{"compound": "monoclinic Pt1 S6 Sn2", "space_group": "C2/m", "method": "rev-vdW-DF2", "remark": "doubtful", "mean electron effective mass [electron masses]": 0.42}
{"compound": "monoclinic Ag2 Ga2 S3 Te1", "space_group": "C2", "method": "OFR2", "mean electron effective mass [electron masses]": 0.13}
{"compound": "Cd3Zn3Se2Te4", "space_group": "Cm", "method": "DFT-LDA", "remark": "doubtful: the gap is so narrow that the bands may be inverted", "mean electron effective mass [electron masses]": 0.05}
{"compound": "tetragonal KBO2 (potassium metaborate)", "space_group": "I-42d", "method": "SCAN+rVV10", "mean electron effective mass [electron masses]": 0.49}
{"compound": "YSAt", "space_group": "P21/m", "method": "r2SCAN meta-GGA", "mean electron effective mass [electron masses]": 1.17}
{"compound": "orthorhombic Au1 H2 K1", "space_group": "Immm", "method": "r2SCAN meta-GGA", "mean electron effective mass [electron masses]": 0.36}
{"compound": "monoclinic Cd1 Mg3 S1 Te4 Zn1", "space_group": "Cm", "method": "r2SCAN meta-GGA", "mean electron effective mass [electron masses]": 0.20}
{"compound": "tetragonal Cu1 Ga1 Mg2 S4", "space_group": "I-4", "method": "r2SCAN meta-GGA", "mean electron effective mass [electron masses]": 0.26}
{"compound": "RbAgPtF6", "space_group": "P312", "method": "r²SCAN+D3(BJ)-ATM", "remark": "doubtful", "mean electron effective mass [electron masses]": 5.21}
{"compound": "RbAlBrCl5", "space_group": "P1", "method": "r2SCAN meta-GGA", "remark": "doubtful", "mean electron effective mass [electron masses]": 3.20}
{"compound": "orthorhombic Cs1 Hg2 Li2 Rb1 S4", "space_group": "Cmm2", "method": "DFT (PBEsol)", "mean electron effective mass [electron masses]": 0.56}
{"compound": "trigonal Mg1 Se6 Zn5", "space_group": "P3m1", "method": "DFT (PBEsol)", "mean electron effective mass [electron masses]": 0.11}
{"compound": "tetragonal KBiW2O8 (potassium bismuth tungstate)", "space_group": "I-4", "method": "DFT (PBEsol)", "mean electron effective mass [electron masses]": 0.96}
{"compound": "orthorhombic Bi1 O1 Sb1 Se2", "space_group": "Cmc21", "method": "r²SCAN+D3(BJ)-ATM", "mean electron effective mass [electron masses]": 0.37}
{"compound": "trigonal Cd1 Hg1 S3 Zn1", "space_group": "P3m1", "method": "vdW-DF-cx", "mean electron effective mass [electron masses]": 0.07}
{"compound": "PbZnHg2S4", "space_group": "I-42m", "method": "TASK", "mean electron effective mass [electron masses]": 0.32}
{"compound": "triclinic As3 Ge4 P1 Se4", "space_group": "P1", "method": "r²SCAN+D3(BJ)", "remark": "doubtful", "mean electron effective mass [electron masses]": 0.57}
{"compound": "orthorhombic Ca2GeO4 (calcium orthogermanate)", "space_group": "Pbam", "method": "AM05", "mean electron effective mass [electron masses]": 0.40}
{"compound": "RbAu3S2", "space_group": "P-3m1", "method": "DFT (PBEsol)", "remark": "doubtful: two programs disagree under PBEsol", "mean electron effective mass [electron masses]": 0.42}
{"compound": "monoclinic In2 S1 Se1 Te1", "space_group": "Cc", "method": "WC", "mean electron effective mass [electron masses]": 0.21}
{"compound": "monoclinic Au2 K3 Rb1 Sb2", "space_group": "Pm", "method": "r2SCAN meta-GGA", "mean electron effective mass [electron masses]": 0.37}
{"compound": "Hg2Zn3STe4", "space_group": "R3m", "method": "HISS", "mean electron effective mass [electron masses]": 0.10}
{"compound": "In2Te5", "space_group": "I4/m", "method": "r2SCAN meta-GGA", "remark": "doubtful", "mean electron effective mass [electron masses]": 0.32}
{"compound": "tetragonal Ba4 Bi1 Br1 S1 Te1", "space_group": "I-4m2", "method": "rVV10", "mean electron effective mass [electron masses]": 0.35}